Simulation summary

bare Cu(111) following iodine adsorption, 13.7 × 10¹⁴ cm⁻² I added, surface area of 0.66 nm² per cell
functional: r²SCAN+rVV10
remark: a rebuilt layer, which a real surface needn't reach; from a provisional projection; r2SCAN+rVV10's magnetism here may be an artefact
average I–Cu ICOHP of added I bonded to 2 Cu: -1.81 eV
avg. I-Cu bond order from ICOBI, added I on 2 Cu: 0.33